Calculated properties

decomposition of surface-bound CH2CCHC to surface-bound CHCCHC and hydrogen adatom on Ir(111) by r2SCAN+rVV10//rev-vdW-DF2 (remark: the same calculation in rev-vdW-DF2 missed its lab check) => activation barrier relative to the adsorbed reactant 0.96 eV
formation of SiOC(CF3)(CHC(CF3)(O))* and CH3* from Si(CH3)(OC(CF3)(CHC(CF3)(O)))* on the (111) surface of copper by RPBE//rev-vdW-DF2 => activation barrier relative to the adsorbed reactant 1.51 eV
the reaction CC(O)CC(C)O* → CC(C)O* + CCO* on Mo(321) by rev-vdW-DF2 (remark: this method missed its lab check) => activation barrier relative to the adsorbed reactant 1.20 eV
elementary step Mo(NH2)F* → Mo(HF)(NH)* on β-Mo2N(001) with Mo/N termination by rev-vdW-DF2 (remark: this method missed its lab check) => activation barrier relative to the adsorbed reactant 2.43 eV
surface reaction Ru(CH2CHCH2)2_ads → Ru(CH2CHCH2)_ads + CH2CHCH2_ads over Ru(0001) by RPBE//rev-vdW-DF2 (remark: the barrier may be far too high, as the path may not begin at the reactant's lowest pose) => activation barrier relative to the adsorbed reactant 0.33 eV
reaction RhO(EtCp)* → Rh(EtCp)* + O* on Rh(211) by optB88-vdW//rev-vdW-DF2 (remark: the same calculation in rev-vdW-DF2 missed its lab check; a bond is so stretched that an adsorbate may be little more than its pieces; the barrier may be far too high, as the path may not begin at the reactant's lowest pose) => activation barrier relative to the adsorbed reactant 0.50 eV
elementary step N(CH3)3* → CH3N(CH2)CH3* + H* at the Al/Co-terminated (110) surface of CoAl by RPBE//rev-vdW-DF2 => activation barrier relative to the adsorbed reactant 0.80 eV, energy of the activated complex relative to the reactant in the gas phase 0.73 eV
elementary step SiCl2* → SiCl* + Cl* at the Ni/Si-terminated (111) surface of NiSi by RPBE//rev-vdW-DF2 => activation barrier relative to the adsorbed reactant 0.54 eV, energy of the activated complex relative to the reactant in the gas phase -1.25 eV
elementary step SiH4* → SiH3* + H* on Si-terminated MoSi2(10-11) (hexagonal phase) by r2SCAN+rVV10//rev-vdW-DF2 (remark: the same calculation in rev-vdW-DF2 missed its lab check; the saddle is mainly another motion than the bond's breaking) => activation barrier relative to the adsorbed reactant 0.27 eV, energy of the activated complex relative to the reactant in the gas phase 0.04 eV
CH2NH2* → CH2NH* + H* on the N-terminated ε-TaN(10-11) surface by RPBE//rev-vdW-DF2 => activation barrier relative to the adsorbed reactant 1.00 eV
dissociation of adsorbed Al(CH3)2ClF into adsorbed Al(CH3)2Cl and an adsorbed F atom on Al-terminated γ-TiAl(110) by optB88-vdW//rev-vdW-DF2 (remark: the same calculation in rev-vdW-DF2 missed its lab check) => activation barrier relative to the adsorbed reactant 1.19 eV
surface reaction SiH2Cl2* → SiH2Cl* + Cl* on the silicon-terminated (111) face of C54-phase TiSi2 at an initial N(CH3)2 coverage of 3.7 per nm², 1.36 nm² of surface per periodic cell by rev-vdW-DF2 (remark: this method missed its lab check on clean surfaces' barriers; an adsorbed state may be short-lived; it may split as it lands; the layer rearranges into a higher form than its reference, and a lower one may exist) => activation barrier relative to the adsorbed reactant 1.00 eV
reaction AlCpCl2* → AlCpCl* + Cl* on Al-terminated RuAl(100) by optB88-vdW//rev-vdW-DF2 (remark: the same calculation in rev-vdW-DF2 missed its lab check; the top lies below the separated reactants or products) => activation barrier relative to the adsorbed reactant 0.42 eV, energy of the activated complex relative to the reactant in the gas phase -2.16 eV
elementary step NH2* → NH* + H* at the Co/Si-terminated (110) surface of CoSi2 by optB88-vdW//rev-vdW-DF2 (remark: the same calculation in rev-vdW-DF2 missed its lab check) => activation barrier relative to the adsorbed reactant 1.21 eV
Al(C2H5)Cl2* → Al(C2H5)Cl* + Cl* on the Al-terminated Al3Ti(110) surface by RPBE//rev-vdW-DF2 => activation barrier relative to the adsorbed reactant 0.18 eV, energy of the activated complex relative to the reactant in the gas phase -0.69 eV
surface reaction SiHI* → SiI* + H* on the Si-terminated MnP-type RhSi(011) surface (axes b < a < c) by RPBE//rev-vdW-DF2 => activation barrier relative to the adsorbed reactant 0.41 eV